PBE run on Ga2AsSb [P3m1] finished: a-axis length = 4.222 angstrom, c = 6.961 angstrom, mass density = 5.193 g cm⁻³, average nearest-neighbor distance = 2.547 angstrom
PBE run on Y3Pt2Ga9 [Immm], -0.5% biaxial strain in the (100) plane finished: a-axis length = 4.232 angstrom, b lattice parameter = 10.05 angstrom, c = 12.27 angstrom, mass density = 8.174 g cm⁻³, average nearest-neighbor distance = 2.694 angstrom, smallest first-neighbour distance of platinum = 2.550 angstrom